Calculated properties

Zr2Rh2In (P4/mbm), Rh_In^{×}, cell size N_atoms = 30 by HSE12 -> density of states N(E) averaged over approximately EF ± 0.4 eV 0.479 states/eV per atom
Sc9Ga3O2 (P-3m1), Zn_Ga (site 2 of 2), 1 in every 6 substituted by N12 -> density of states N(E) averaged over approximately EF ± 0.4 eV 0.862 states/eV per atom
Al2NP (P-4m2), O_N, 1 in every 8 substituted by GGA-PBEsol -> density of states N(E) averaged over approximately EF ± 0.4 eV 0.063 states/eV per atom
TaFeSi (Pnma), W_Ta, 1 in every 8 substituted by GGA-PBEsol -> density of states N(E) averaged over approximately EF ± 0.4 eV 0.725 states/eV per atom
Cr2Ni9Sn (P4/mmm), V_Sn^{×}, cell size N_atoms = 48 by r²SCAN -> density of states N(E) averaged over approximately EF ± 0.4 eV 1.090 states/eV per atom, spin polarization around the Fermi energy 15.10 %, total spin moment per cell 31.62 μ_B, max. atomic spin moment ms 2.704 μ_B
Ca2Pd6Sb (C2/m), Au_Pd (10-fold site), 1 in every 24 substituted by GGA-PBEsol -> density of states N(E) averaged over approximately EF ± 0.4 eV 0.466 states/eV per atom
AuCuIn4 (P4/mmm) by GGA-PBEsol -> density of states N(E) averaged over approximately EF ± 0.4 eV 0.312 states/eV per atom
1T-silicon ditelluride, Ti_Si, 1 in every 9 substituted by OFR2 -> density of states N(E) averaged over approximately EF ± 0.4 eV 0.481 states/eV per atom
Hf3Cu4Si4 (C2/m), As substituting for Si (3-fold site), 1 in 12 by SG4 -> density of states N(E) averaged over approximately EF ± 0.4 eV 0.401 states/eV per atom
beta-tungsten monoboride, Mo_W, 1 in every 14 substituted by r²SCAN+SOC -> density of states N(E) averaged over approximately EF ± 0.4 eV 0.360 states/eV per atom
V5Ru6Si (Cmmm), neutral V vacancy (next to 8 Ru and 6 V), 36-atom cell by DFT-LDA -> density of states N(E) averaged over approximately EF ± 0.4 eV 0.948 states/eV per atom
NbW3Se6Te2 (P3m1), As_Te (site 1 of 2), 1 in every 6 substituted by r²SCAN+rVV10 -> density of states N(E) averaged over approximately EF ± 0.4 eV 0.387 states/eV per atom
Ta2W2S7Te (P3m1), Bi_S (site 5 of 7), 1 in every 21 substituted by BEEF-vdW -> density of states N(E) averaged over approximately EF ± 0.4 eV 0.329 states/eV per atom
MgCu2Zn10 (P-1), Au_Cu (site 2 of 2), 1 in every 4 substituted by GGA-PBEsol -> density of states N(E) averaged over approximately EF ± 0.4 eV 0.277 states/eV per atom
NbIrNiZn (I-4m2), Li_Ni, 1 in every 8 substituted by HSE03 (remark: doubtful: the average over energy may be far from the value at the Fermi level itself, and can even change the other way) -> density of states N(E) averaged over approximately EF ± 0.4 eV 0.305 states/eV per atom
B11 TiAu, Mg_Au, 1 in every 16 substituted by HSE -> density of states N(E) averaged over approximately EF ± 0.4 eV 0.383 states/eV per atom
PtTe2 (P-3m1), Sn substituting for Te, 8.33% Sn by r²SCAN+SOC -> density of states N(E) averaged over approximately EF ± 0.4 eV 0.311 states/eV per atom
Nb4AlC2P (P-6m2), Ge_Al, 1 in every 4 substituted by DFT-LDA -> density of states N(E) averaged over approximately EF ± 0.4 eV 0.395 states/eV per atom
La6PtSe5 (C2/m), V_Se^{×} (site 3 of 3), cell size N_atoms = 36 by HSE12s -> density of states N(E) averaged over approximately EF ± 0.4 eV 0.545 states/eV per atom
NbMo3S4Se4 (P-6m2), neutral S-on-Se antisite (next to 3 Mo), 36-atom cell by r²SCAN -> density of states N(E) averaged over approximately EF ± 0.4 eV 0.208 states/eV per atom
LaPdGa (P-6m2), V_La^{×}, cell size N_atoms = 36 by r²SCAN+SOC -> density of states N(E) averaged over approximately EF ± 0.4 eV 0.727 states/eV per atom
Sr2ZnGa4Al3 (P-4m2), Al_Ga^{×} (site 1 of 3), cell size N_atoms = 30 by r²SCAN+rVV10 -> density of states N(E) averaged over approximately EF ± 0.4 eV 0.224 states/eV per atom
Ru3AuAl4 (Pmmm) by rVV10 -> density of states N(E) averaged over approximately EF ± 0.4 eV 0.280 states/eV per atom
FeCoNi8 (P4/m) by r²SCAN -> density of states N(E) averaged over approximately EF ± 0.4 eV 1.024 states/eV per atom, spin polarization around the Fermi energy -69.70 %, G_Hill 99.26 GPa, isotropic Young's modulus in the Voigt–Reuss–Hill (VRH) scheme 258.1 GPa, max. atomic spin moment ms 3.111 μ_B, formation energy referenced to the I4/m phases of CoNi4 and FeNi4 -1.698 meV/atom